ScPtPd2 (space group #123) was studied in PBEsol, where its formation energy equals -0.93 eV/atom.
Within LDA, Sc8MnCu2 (space group #12) is found to have a density of states within about 0.4 eV of the Fermi level of 1.083 states/eV per atom.
Pt5PdTe12 (space group #12) was studied in PET-MAD-S 1.6 (machine-learned potential) (remark: doubtful: it includes the strain energy of another functional's geometry), where its formation energy equals -0.41 eV/atom.
Ir4Rh5Ni (space group #123) (-1.5% uniaxial deformation along [001]) was studied in r2SCAN, where its lattice constant a equals 2.714 Å, its lattice constant c equals 18.45 Å, its density equals 16.39 g/cm³, its mean distance to the nearest neighbour equals 2.648 Å, its shortest distance from Ni to its first shell of neighbours equals 2.549 Å and its longest distance from Ni to its first shell of neighbours equals 2.714 Å.
Mg2Mn2S3Se (space group #12) was studied in r2SCAN (remark: doubtful: it includes the strain energy of another functional's geometry), where its formation energy equals -1.31 eV/atom.
NbMoSi2C4 (space group P3m1) was studied in MACE-MPA-0 (machine-learned potential), where its lowest optical phonon at the zone centre (negative if imaginary) equals 75.14 cm⁻¹.
MgTiO3 (space group #155) (R32 ordering, 12% unlike pairs) was studied in WC, where its theoretical band gap equals 0.95 eV. Experimentally, MgTiO3 (R-3) has a band gap of 3.7 eV (298 K).
Within HSE06+D3, Al2SeSCl2 (space group Pm) (+2.4% uniaxial strain along [010], other dimensions held) is found to have a theoretical band gap of 4.53 eV.
ScPd6Pb2 (space group #189) was studied in HSE06, where its volume equals 17.6 Å³/atom.
Within PET-OMAD-S (machine-learned potential), Pd6AlSb (space group #38) is found to have a shear modulus (Hill average) of 65.19 GPa, a Young's modulus (Hill average) of 173.4 GPa, a highest zone-centre vibration of the computed cell of 239.3 cm⁻¹, an energy relative to the P4/mmm order of -2.141 meV/atom, a Poisson's ratio (Hill average) of 0.330 and a longitudinal speed of sound in a polycrystal of 4.859 km/s.
Within r²SCANh, Zn3Pb2S4Se (space group #119) is found to have a theoretical band gap of 0.60 eV.
Within r2SCAN, Fe3Sn2Ge (space group #191) (all spins aligned parallel) (remark: doubtful) is found to have a volume of 17.4 Å³/atom.
Sn4PbHgSe6 (space group #12) was studied in TPSS, where its density of states within about 0.4 eV of the Fermi level equals 0.219 states/eV per atom.
Within PBEsol, FeCoPt2Ni2 (space group #187) (under 2 GPa pressure) is found to have a change in volume of -0.823 %.
Mo3Cr5 (space group #123) was studied in LDA, where its formation energy equals 0.09 eV/atom.
Within PBE+U, SmCrTeO6 (space group P-31c) is found to have a lattice constant a of 5.212 Å and a lattice constant c of 10.08 Å.
Within HSE06+BSE, CaZrN2O8 (space group P-3) is found to have a binding energy of the lowest direct exciton of 1.142 eV, an energy of the lowest bright exciton of 3.869 eV and a refractive index at 589 nm with excitons of 1.982.
post-perovskite Fe2O3 (space group #63) ((010) in-plane biaxial strain of -2.4%) was studied in rigid-ion Morse (force field), where its energy relative to the unstrained cell equals 15.89 meV/atom and its mean in-plane stress, positive in tension equals -12.29 GPa.
Ge2H4O2SSe (space group #7) was studied in r²SCAN+D3(BJ)-ATM, where its hole mass (harmonic mean over directions) equals 1.044 m_e.
Hg2Zn3Te5 (space group #119) ((001) in-plane biaxial strain of -1.5%) was studied in PBEsol, where its theoretical smallest direct gap equals 0.168 eV.
Within SevenNet-0 (machine-learned potential), PtAgO2 (space group P2/m) is found to have a formation energy of -0.35 eV/atom.
Ni5Sn (space group #12) (collinear AFM, moments changing sign from one (010) plane to the next) was studied in PBEsol, where its volume equals 11.7 Å³/atom.
Within revPBE0, stannite Cu2CdSiTe4 ((110) in-plane biaxial strain of +2.4%) is found to have a theoretical smallest direct gap of 1.737 eV.
Within PBEsol, InGaAl5N7 (space group #160) is found to have a lowest optical phonon at the zone centre (negative if imaginary) of 60.98 cm⁻¹, a mean electronic relative permittivity of 5.278 and a long-wavelength refractive index (mean over directions) of 2.297.